Simulation summary

With PBEsol on r²SCAN geometries, we obtain for an extra Co atom in amorphous SiOCN with 11% H (mean over cells' lowest sites) (remark: not checked against measurements; the glass is a bond-switching model; this method may prefer other sites) a transition level above valence band (+2/+1) of 0.30 eV, a transition level above valence band (+1/0) of 1.07 eV and a transition level above valence band (0/-1) of 3.10 eV.